Computed values

ordered MgSn0.5Si0.5As2 (100) (space group I-4) | the study of adsorption in HSE06+D4 (starting from r2SCAN+rVV10's structures) | O adsorption energy (HSE06+D4) -0.63 eV | S adsorption energy (HSE06+D4) -1.55 eV | HSE06-D4 adsorption energy of O relative to that of S 0.92 eV
Ba2Sr4C9 (space group C2/m), (001) surface | the study of adsorption in HSE06+D4 (starting from r2SCAN's structures) | O adsorption energy (HSE06+D4) -0.40 eV
stannite SnCdCu2S4 (001) (space group I-42m) | the study of adsorption in HSE06+D4 (starting from r2SCAN+rVV10's structures) | O adsorption energy (HSE06+D4) 2.56 eV | S adsorption energy (HSE06+D4) 1.14 eV | HSE06-D4 adsorption energy of O relative to that of S 1.42 eV
Sc2S3-type Lu2Se3 (010) | the study of adsorption in HSE06+D4 (starting from r2SCAN's structures) | O adsorption energy (HSE06+D4) 1.14 eV | S adsorption energy (HSE06+D4) -0.26 eV | HSE06-D4 adsorption energy of O relative to that of S 1.40 eV
Au3Y (201) (space group Pmmn) | the study of adsorption in HSE06+D4 (starting from r2SCAN's structures) | O adsorption energy (HSE06+D4) 0.62 eV
ordered ZnSn0.5Si0.5N2 (010) (space group Pmn21) | the study of adsorption in HSE06+D4 (starting from r2SCAN+rVV10's structures) | O adsorption energy (HSE06+D4) 2.61 eV | S adsorption energy (HSE06+D4) 0.02 eV | HSE06-D4 adsorption energy of O relative to that of S 2.59 eV
Ta3V6Hg2B16 (space group R-3m), (0001) surface | the study of adsorption in HSE06+D4 (starting from r2SCAN's structures) | O adsorption energy (HSE06+D4) 2.47 eV
AlSc2Te (010) (space group Cmcm) | the study of adsorption in HSE06+D4 (starting from r2SCAN's structures) | O adsorption energy (HSE06+D4) -0.02 eV
L10 CuAu (space group P4/mmm), (101) surface | the study of adsorption in HSE06+D4 (starting from r2SCAN's structures) | O adsorption energy (HSE06+D4) 1.98 eV | OH adsorption energy (HSE06+D4) 0.60 eV | HSE06-D4 adsorption energy of O relative to that of OH 1.38 eV
wurtzite-derived Mg2SbN3 (100) | the study of adsorption in HSE06+D4 (starting from r2SCAN+rVV10's structures) | O adsorption energy (HSE06+D4) 1.83 eV | S adsorption energy (HSE06+D4) -0.53 eV | HSE06-D4 adsorption energy of O relative to that of S 2.37 eV
Al2InAs3 (110) (space group Cmc21) | the study of adsorption in HSE06+D4 (starting from r2SCAN+rVV10's structures) | O adsorption energy (HSE06+D4) 0.31 eV | S adsorption energy (HSE06+D4) -0.18 eV | HSE06-D4 adsorption energy of O relative to that of S 0.49 eV
YSn2Ge (space group Cmcm), (010) surface | the study of adsorption in HSE06+D4 (starting from r2SCAN's structures) | O adsorption energy (HSE06+D4) 0.74 eV